Computed values

Formula & Symmetry & Theory & Remark & Maximum on-site magnetic moment [μ_B] & μ$_{0M}$ [T] & abs(P(E$_{F}$)) [%] & Energy by which FM order is favored over the best competing order [meV per magnetic atom] \\
\hline
monoclinic CrV$_{2}$O$_{7}$ & C2/m, no. 12 & r2SCAN meta-GGA & the magnetic order is undecided & 1.66 & 0.17 & 100 & 0.0 \\